First-principles data

| crystal | system | theory | HOMO level of the slab before the etch step (E<sub>vac</sub> = 0) [eV] | LUMO level of the slab before the etch step (E<sub>vac</sub> = 0) [eV] | change Δp in the outward component of the cell's electric dipole moment from the starting surface to the activated complex [e Å] | Hirshfeld partial charge on the reacting silicon in the transition state [e] |
|---|---|---|---|---|---|---|
| α-cristobalite SiO2(101) with 4.9 Si-H per nm² | etch step (*O)3SiH + HF(g) + H2O(g) → (*O)3SiF + H2(g) + H2O(g) (HF replacing H, with H2O as the proton's relay), 1.63 nm² cell | r2SCAN+rVV10 | -8.13 | -0.74 | 0.23 | 0.51 |